DFT results

r2SCAN+rVV10 gives the removal of one surface atom as H2O(g) on (0001) surface of hexagonal La2O3, initially bare, after adsorbing 7.5 HBr per square nanometre (1.20 nm² surface cell) (remark: not checked against measurements; a rebuilt layer, which a real surface needn't reach; an upper bound) an E_removal (easiest site found, any ligands from the surface) of 1.92 eV.

r2SCAN on HSE06 geometries gives the vacancy–Sc complex (V_{Ga}–Sc_{Ga}) in Ga1 N1 (charge 0, spin 3/2, about Cs symmetry, nucleus: N with 3 Ga at 1.94 to 1.95 Å, 3.61 Å from the atom with the most spin) (remark: in a test radical the isotropic part was over 25% off the all-electron value) a ¹⁴N isotropic hyperfine coupling constant of 19.4 MHz and a ¹⁴N anisotropic hyperfine constant b (A∥ = a + 2b) of 11.8 MHz.

r2SCAN meta-GGA predicts that a Zn atom (bonded to 4 O; 3.98 Å from the defect) at an O vacancy holding one H (charge +1; as H on metal; the missing O was bonded to 1 In and 3 Zn; nearest metals Zn at 1.9 Å, Zn at 1.9 Å, In at 2.4 Å, Zn at 2.8 Å and In at 3.0 Å) in amorphous InZnO_x (In/Zn = 1/2) (remark: such values missed their lab check; a learned potential made the glass; includes a lasting rearrangement of the glass) has a C_Q(⁶⁷Zn) of 37.9 MHz and an electric-field-gradient (EFG) asymmetry η of 0.25.

dielectric-dependent range-separated hybrid r2SCAN predicts that isolated Cr adatom on an unsupported 1T-HfS2 monolayer (remark: depends on the cell's size; a charge is only barely stable; such values missed their lab check) has a (-/2-) CTL above the VBM of 3.02 eV, a (-/2-) CTL below the CBM of 0.03 eV and a vacuum-aligned ε(-1/-2) of -4.47 eV.

DD-r2SCAN predicts that F on O's site next to N on O's site in HfSiO4 (I41/amd) (in its lowest form at each charge) (remark: the supercell may bias an open shell's anisotropy; not checked against measurements) has a rate of change of the formation energy with equibiaxial tensile strain in (001), charge +1, Fermi level at the top of the valence band of -75 meV/%, a rate of change of the formation energy with uniaxial-stress tensile strain along [100], q = +1, Fermi energy at the valence band edge, lowest value over orientations of -99 meV/% and a strain coefficient of the formation energy (tension positive) for uniaxial loading along [100] with free lateral relaxation, most positive over orientations, charge +1, Fermi level at EV of 28 meV/%.

r2SCAN ΔSCF gives a W atom (bonded to 1 H at 1.87 Å, 2 O at 2.03 to 2.08 Å and 6 W at 2.72 to 3.27 Å; bonded to the added H; in the electrode's outer plane that the polarization points away from) at interstitial H (0.9 Å outside the electrode's outer plane that the polarization points away from) in a stack of o-phase Hf0.5Zr0.5O2 with W(001) top and bottom electrodes and 6.0 added O per nm² (remark: atoms' shifts narrowly missed their lab check; one small model of the interface; the stack has a lower, rebuilt form) a W 4f7/2 CEBE (zero at EF, scale calibrated to one measured line) of 31.49 eV and a W 4f core-electron binding energy (CEBE) minus its mean inside the electrode without the defect of 0.51 eV.

LAK on r2SCAN geometries predicts that a Ga atom (bonded to 4 O; 2.51 Å from the defect) at interstitial H (charge +1; as a hydroxyl; nearest metals Ga at 2.5 Å, Zn at 2.6 Å, Ga at 3.2 Å, Zn at 3.3 Å and Ga at 3.3 Å) in amorphous GaZnO_x (Ga/Zn = 2/1) (remark: such values missed their lab check; a learned potential made the glass; includes a lasting rearrangement of the glass) has a ⁷¹Ga C_Q of -13.7 MHz.

TASK gives a Si vacancy near the interface of HfO2/SiO2 on Si0.75Ge0.25(001) pseudomorphically strained to Si (IF 4, lower (001) Si0.75Ge0.25 face against SiO2, depth 4.5 Å in Si0.75Ge0.25, NN: 1 Ge, 3 Si) (remark: one site in one model; includes a wider rearrangement of the stack; not converged with the cell's size; the same calculation in HSE06 missed its lab check) a defect effective U parameter centered on charge state +1 of 0.30 eV, a defect effective U parameter centered on charge state 0 of 0.42 eV and a defect effective U parameter centered on charge state -1 of 0.50 eV.

PW6B95-D3(BJ)//ωB97X-D3(BJ) predicts that the product complex of the gas-phase ligand exchange HfHCl3 + SiH4 → HfH2Cl2 + SiH3Cl (singlet) (remark: not checked against measurements) has a H_rel (298 K, separated reactants as zero) of 92.2 kJ/mol.

PBEsol on r2SCAN+rVV10 geometries predicts that F in place of O at the 180° domain wall on (100) in tetragonal BaTiO3 (with a and b clamped to SrTiO3, charge +1, defect at (0.5, 0.5, 0) of the non-polar parent's cell, one defect per 65 Å² of wall, wall moving held flat) (remark: not checked against measurements) has a domain-wall motion barrier without the defect, for the same wall area of 0.335 eV.

r2SCAN+rVV10 predicts that rock salt GaN with Be on 4.17% of the cation sites and Ge on 4.17% of the cation sites (stress-free, one quasi-random Ga44Be2Ge2N48 cell) has an effective coordination number of nitrogen of 5.6 and a mean bond distance of N to its bonded neighbours of 2.078 Å.

DFT (PBEsol) gives the Si–C complex (Si_{B}–C_{B}) in h-BN (P63/mmc, No. 194) (q=0, site symmetry C1, expt. lattice) a length of the shortest C–N bond at the defect center of 1.327 Å.